{"compound": "thermal ALD of RhAl on Al/Rh-terminated RhAl(110) from [RhCl(PF3)2]2, then AlI3, then H2", "system": "doses: 10 Pa for 2 s then 100 Pa for 10 s then 100 Pa for 10 s, with 5 s purges", "method": "a mean-field microkinetic model on optB88-vdW//rev-vdW-DF2 (worse than guessing on published processes)", "remark": "this model missed its lab check; growth from the precursor alone may be false; self-limited growth; the amount may depend on the film's assumed reach", "net Al growth per cycle (300 °C) [atoms/nm²]": 29, "net Rh growth per cycle (300 °C) [atoms/nm²]": 29, "net Al growth per cycle (400 °C) [atoms/nm²]": 29, "net Rh growth per cycle (400 °C) [atoms/nm²]": 29}
{"compound": "thermal ALD of Al3Ti on Al-terminated Al3Ti(110) from Ti(N(CH3)2)3Cp, then Al(CH3)2Cl, then H2", "system": "doses: 10 Pa for 2 s then 100 Pa for 10 s then 100 Pa for 10 s, with 5 s purges", "method": "a mean-field microkinetic model on r2SCAN+rVV10//rev-vdW-DF2 (worse than guessing on published processes)", "remark": "this model missed its lab check; the model has no sink for the precursor's carbon, so any that stays limits growth; saturation is unsure, as dense layers rebuild the surface; no growth of Al3Ti, with solid TiC favoured; that may be false, as this functional puts deposition too far uphill; not yet steady", "net Al growth per cycle (200 °C) [atoms/nm²]": 0.00, "net Ti growth per cycle (200 °C) [atoms/nm²]": 0.00}
{"compound": "thermal ALD cycle Co₂(CO)₈ → purge → AlH(CH₃)₂ → purge for CoAl on the Al/Co-terminated (110) surface of CoAl", "system": "doses: 10 Pa for 2 s then 100 Pa for 10 s, with 5 s purges", "method": "a mean-field microkinetic model on r2SCAN+rVV10//rev-vdW-DF2 (worse than guessing on published processes)", "remark": "this model missed its lab check; growth from the precursor alone may be false; the model has no sink for the precursor's carbon, so any that stays limits growth; the slab's lower magnetic state isn't used; unlimited, CVD-like growth from an endless supply of gas, off the film's composition, with solid C favoured; not yet steady", "net Al growth per cycle (100 °C) [atoms/nm²]": 0.00, "net Co growth per cycle (100 °C) [atoms/nm²]": 0.25}
{"compound": "thermal ALD of IrAl on Al/Ir-terminated IrAl(110) from Ir(EtCp)(cod), then Al(CH3)3, then H2", "system": "doses: 10 Pa for 2 s then 100 Pa for 10 s then 100 Pa for 10 s, with 5 s purges, cod: 1,5-cyclooctadiene", "method": "a mean-field microkinetic model on rev-vdW-DF2 (worse than guessing on published processes)", "remark": "this model missed its lab check; the model has no sink for the precursor's carbon, so any that stays limits growth; no growth of IrAl, with solid C favoured; that may be false, as this functional puts deposition too far uphill; not yet steady", "net Al growth per cycle (200 °C) [atoms/nm²]": 0.019, "net Ir growth per cycle (200 °C) [atoms/nm²]": 0.019}
{"compound": "thermal ALD of RuAl on Al-terminated RuAl(100) from Ru(Me-amd)2(CO)2, then Al(CH3CH(CH2)CH3)3", "system": "doses: 10 Pa for 2 s then 100 Pa for 10 s, with 5 s purges, Me-amd: N,N'-dimethylacetamidinate", "method": "a mean-field microkinetic model on RPBE//rev-vdW-DF2 (worse than guessing on published processes)", "remark": "this model missed its lab check; depends on steps whose barriers are unknown; growth from the precursor alone may be false; the precursor already loosens a ligand as it lands; the model has no sink for the precursor's carbon, so any that stays limits growth; no growth of RuAl; that may be false, as this functional puts deposition too far uphill", "net Al growth per cycle (100 °C) [atoms/nm²]": 0.00, "net Ru growth per cycle (100 °C) [atoms/nm²]": 0.00, "net Al growth per cycle (200 °C) [atoms/nm²]": 0.00, "net Ru growth per cycle (200 °C) [atoms/nm²]": 0.00, "net Al growth per cycle (300 °C) [atoms/nm²]": 0.00, "net Ru growth per cycle (300 °C) [atoms/nm²]": 0.00}
{"compound": "thermal ALD of Al3Sc on Al/Sc-terminated Al3Sc(111) from ScCp3, then Al(CH3)3, then H2", "system": "doses: 10 Pa for 2 s then 100 Pa for 10 s then 100 Pa for 10 s, with 5 s purges", "method": "a mean-field microkinetic model on RPBE//rev-vdW-DF2 (worse than guessing on published processes)", "remark": "this model missed its lab check; the precursor already loosens a ligand as it lands; the model has no sink for the precursor's carbon, so any that stays limits growth; saturation is unsure, as dense layers rebuild the surface; the cycles deposit an excess of the co-reactant's metal, with solid C favoured; the co-reactant alone keeps depositing its own metal", "net Al growth per cycle (400 °C) [atoms/nm²]": 1.8, "net Sc growth per cycle (400 °C) [atoms/nm²]": 0.021}
{"compound": "thermal ALD of CuAl2 on Al-terminated θ-CuAl2(001) from Cu(hfac)2, then Al(CH3)3", "system": "doses: 10 Pa for 2 s then 100 Pa for 10 s, with 5 s purges, hfac: hexafluoroacetylacetonate", "method": "a mean-field microkinetic model on RPBE//rev-vdW-DF2 (worse than guessing on published processes)", "remark": "this model missed its lab check; the precursor already loosens a ligand as it lands; the model has no sink for the precursor's carbon, so any that stays limits growth; saturation is unsure, as dense layers rebuild the surface; no growth of CuAl2, with solid Al2O3 favoured; that may be false, as this functional puts deposition too far uphill", "net Al growth per cycle (100 °C) [atoms/nm²]": 0.00, "net Cu growth per cycle (100 °C) [atoms/nm²]": 0.00, "net Al growth per cycle (200 °C) [atoms/nm²]": 0.00, "net Cu growth per cycle (200 °C) [atoms/nm²]": 0.00}
{"compound": "thermal atomic layer deposition of TiAl on the Al-terminated (110) surface of γ-TiAl with a TiI₄/AlI₃/H₂ pulse sequence", "system": "doses: 10 Pa for 2 s then 100 Pa for 10 s then 100 Pa for 10 s, with 5 s purges", "method": "a mean-field microkinetic model on r2SCAN+rVV10//rev-vdW-DF2 (worse than guessing on published processes)", "remark": "this model missed its lab check; saturation is unsure, as dense layers rebuild the surface; the slab's lower magnetic state isn't used; no growth of TiAl; that may be false, as this functional puts deposition too far uphill; not yet steady; the outcome rests on a by-product's vapour pressure, which is very unsure", "net Al growth per cycle (200 °C) [atoms/nm²]": -0.018, "net Ti growth per cycle (200 °C) [atoms/nm²]": -0.018}
{"compound": "Al₃Ta growth by thermal ALD on the aluminum-terminated (110) surface of Al₃Ta with Ta((CH₃)₃CN)(N(CH₃)₂)3 as the first precursor and Al(C₂H₅)₃ as the second", "system": "doses: 10 Pa for 2 s then 100 Pa for 10 s, with 5 s purges", "method": "a mean-field microkinetic model on r2SCAN+rVV10//rev-vdW-DF2 (worse than guessing on published processes)", "remark": "this model missed its lab check; growth from the precursor alone may be false; the model has no sink for the precursor's carbon, so any that stays limits growth; no growth of Al3Ta, with solid TaC favoured; that may be false, as this functional puts deposition too far uphill", "net Al growth per cycle (100 °C) [atoms/nm²]": 0.00, "net Ta growth per cycle (100 °C) [atoms/nm²]": 0.00}
{"compound": "thermal ALD of NiAl on Al/Ni-terminated NiAl(110) from Ni(iPr-dad)2, then Al(CH3)3", "system": "doses: 10 Pa for 2 s then 100 Pa for 10 s, with 5 s purges, iPr-dad: 1,4-diisopropyl-1,4-diazabutadiene", "method": "a mean-field microkinetic model on rev-vdW-DF2 (worse than guessing on published processes)", "remark": "this model missed its lab check; the model has no sink for the precursor's carbon, so any that stays limits growth; no growth of NiAl, with solid C favoured; that may be false, as this functional puts deposition too far uphill", "net Al growth per cycle (100 °C) [atoms/nm²]": 0.00, "net Ni growth per cycle (100 °C) [atoms/nm²]": 0.00}